Computed values

GaAl7N8 [Cm], Be on Al's site, an ordered alloy, on the 4b site with 4 N neighbours at a mean 1.89 Å
functional: DD-RSH-CAM
shortest Be–N separation, defect charge +1: 1.57 Å
magnitude of the Be displacement from its lattice site for defect charge +1: 0.63 Å